[r2SCAN+rVV10] Ca-Hf co-doped wurtzite Al₀.₇₅Sc₀.₂₅N with 8.33% Ca and 8.33% Hf on the cation sites, stress-free, one quasi-random Al28Sc12Hf4Ca4N48 cell: density (ρ) = 4.072 g/cm3, ω_eff,⊥ of the polar phonons (⊥ c) = 581 cm⁻¹, effective polar phonon frequency (∥ c) = 453 cm⁻¹
[DFT-PBEsol] YSi in Cmcm, no. 63, randomly located yttrium vacancy defects (V_Y), 6.2 per 100 lattice sites, or 12% of the Y sites: D_calc = 4.21 g/cm3, volume change relative to the perfect crystal with the same number of lattice sites (uncertainty at least 0.5 percentage points) = -0.9 %
[r2SCAN+rVV10] Mg-Ti co-doped wurtzite GaN with 25% Mg and 25% Ti on the cation sites, stress-free, one quasi-random Ga24Mg12Ti12N48 cell: density (ρ) = 4.683 g/cm3, ω_eff,⊥ of the polar phonons (⊥ c) = 550 cm⁻¹, effective polar phonon frequency (∥ c) = 502 cm⁻¹
[r2SCAN+rVV10] monoclinic (P21/c) Hf0.5Zr0.5O2, clamped to the polar phase's (011) plane at +1% biaxial strain, in its own lowest orientation, one quasi-random Hf16Zr16O64 cell: density (ρ) = 8.038 g/cm3, effective phonon frequency of the polar modes = 332 cm⁻¹
[DFT-PBEsol] WC in P6̄m2, no. 187, O randomly substituted for C, 11.8 per 100 lattice sites, or 24% of the C sites: D_calc = 15.7 g/cm3, volume change relative to the perfect crystal with the same number of lattice sites (uncertainty at least 0.5 percentage points) = 1.0 %
[r2SCAN+rVV10] Ce-doped polar orthorhombic ZrO₂ (Pca2₁) with Ce on 25% of cation sites, stress-free, one quasi-random Zr24Ce8O64 cell (remark: the polar phase is strongly distorted): density (ρ) = 6.281 g/cm3, effective phonon frequency of the polar modes = 246 cm⁻¹
[r2SCAN+rVV10] Ti-doped monoclinic ZrO₂ (P21/c) with 3.12% of cation sites substituted, stress-free, one quasi-random Zr31TiO64 cell: density (ρ) = 5.805 g/cm3, effective phonon frequency of the polar modes = 345 cm⁻¹
[r2SCAN+rVV10] a-Ga₂O₃, over 5 cells of 105 atoms (remark: a learned potential made the glass): density = 5.38 g/cm³
[r2SCAN+rVV10] Lu/Nb co-doped tetragonal ZrO₂ (P42/nmc) with 6.25% Lu and 6.25% Nb on the cation sites, stress-free, one quasi-random Zr28Lu2Nb2O64 cell: density (ρ) = 6.344 g/cm3, effective phonon frequency of the polar modes = 217 cm⁻¹
[r2SCAN+rVV10] charge-compensated Y/Sc co-doped polar orthorhombic HfO₂ (Pca2_1) with Y on 6.25% and Sc on 6.25% of cation sites and vacancies on 3.12% of O sites, stress-free, one quasi-random Hf28Y2Sc2O62 cell: density (ρ) = 9.698 g/cm3, effective phonon frequency of the polar modes = 303 cm⁻¹
[r2SCAN+rVV10] Mg-doped tetragonal (P42/nmc) Hf₀.₅Zr₀.₅O₂ with Mg on 6.25% of cation sites and compensating vacancies on 3.12% of O sites, clamped to the polar phase's (001) plane at +2% biaxial strain, in its own lowest orientation, one quasi-random Hf15Zr15Mg2O62 cell (remark: the tetragonal cell is distorted, and is tetragonal only on average): density (ρ) = 7.670 g/cm3, effective phonon frequency of the polar modes = 218 cm⁻¹
[DFT-PBEsol] HfN in Fm-3m, randomly placed B atoms on N sites, 12.0 per 100 lattice sites, or 24% of the N sites: D_calc = 13.4 g/cm3, volume change relative to the perfect crystal with the same number of lattice sites (uncertainty at least 0.5 percentage points) = 4.7 %
[r2SCAN+rVV10] polar orthorhombic (Pca21) HfO2 with Ce on 3.12% of the cation sites, stress-free, one quasi-random Hf31CeO64 cell: density (ρ) = 10.421 g/cm3, effective phonon frequency of the polar modes = 307 cm⁻¹
[r2SCAN+rVV10] charge-compensated Al/Si co-doped polar orthorhombic HfO₂ (Pca2_1) with Al on 12.5% and Si on 6.25% of cation sites and vacancies on 3.12% of O sites, stress-free, one quasi-random Hf26Al4Si2O62 cell: density (ρ) = 9.235 g/cm3, effective phonon frequency of the polar modes = 285 cm⁻¹
[rev-vdW-DF2] solid MgNb2(C2H6O)2(OEt)12 (C2H6O has SMILES CCO), molecular crystal, space group P-1, 1 formula unit per primitive cell, an ordered model of a disordered crystal: D_calc = 1.370 g/cm3
[DFT-PBEsol] TiAl in P4/mmm, no. 123, random distribution of interstitial oxygen, 11.8 per 100 lattice sites: D_calc = 3.96 g/cm3, volume change relative to the perfect crystal with the same number of lattice sites (uncertainty at least 0.5 percentage points) = 4.6 %
[r2SCAN+rVV10] monoclinic (P21/c) HfO2 with Si on 9.38% of the cation sites, stress-free, one quasi-random Hf29Si3O64 cell (remark: the monoclinic phase is strongly distorted): density (ρ) = 9.675 g/cm3, effective phonon frequency of the polar modes = 332 cm⁻¹
[r2SCAN+rVV10] wurtzite ZnO with Mg on 50% of the cation sites, (0001) film at +3% biaxial strain, one quasi-random Zn24Mg24O48 cell: density (ρ) = 4.265 g/cm3, ω_eff,⊥ of the polar phonons (⊥ c) = 449 cm⁻¹, effective polar phonon frequency (∥ c) = 358 cm⁻¹
[rev-vdW-DF2] solid Al(PEt3)Cl3, molecular crystal, space group P21/c, 4 formula units per primitive cell, hypothetical packing copied from the Ga analogue: D_calc = 1.361 g/cm3, cell edge length parallel to the unique axis = 12.757 Å
[DFT-PBEsol] Rh₂Si in Pnma, no. 62, site-exchange disorder, long-range order parameter 0.74, where 1 is ordered and 0 random (remark: the perfect host distorts too): D_calc = 9.78 g/cm3, volume change relative to the perfect crystal with the same number of lattice sites (uncertainty at least 0.5 percentage points) = 2.0 %
[r2SCAN+rVV10] tetragonal P42/nmc ZrO₂ co-doped with Gd on 3.12% of cation sites and F on 1.56% of anion sites, stress-free, one quasi-random Zr31GdO63F cell: density (ρ) = 6.156 g/cm3, effective phonon frequency of the polar modes = 205 cm⁻¹
[rev-vdW-DF2] solid Cr(C5H4Me)2, molecular crystal, space group P21/c, 4 formula units per primitive cell: D_calc = 1.446 g/cm3, cell edge length parallel to the unique axis = 7.541 Å
[r2SCAN+rVV10] Zn-Mo co-doped wurtzite AlN with 6.25% Zn and 2.08% Mo on the cation sites, stress-free, one quasi-random Al44Zn3MoN48 cell: density (ρ) = 3.533 g/cm3, ω_eff,⊥ of the polar phonons (⊥ c) = 651 cm⁻¹, effective polar phonon frequency (∥ c) = 580 cm⁻¹
[r2SCAN+rVV10] Pb-doped tetragonal (P42/nmc) ZrO₂ with Pb on 3.12% of cation sites and compensating vacancies on 1.56% of O sites, stress-free, one quasi-random Zr31PbO63 cell: density (ρ) = 6.207 g/cm3, effective phonon frequency of the polar modes = 199 cm⁻¹